First-principles data

Task: estimate the DFT-LDA result for a 2D slab of titanium tribromide (space group R3̄) (2-layer stack).
Answer: computed band-gap energy 0.00 eV

Q: What does HSE06@PBE give for a (112̄0)-oriented PbCdSSe surface (space group R3m) (film thickness 8.1 Å)?
A: The conduction band minimum below the vacuum level is 3.09 eV.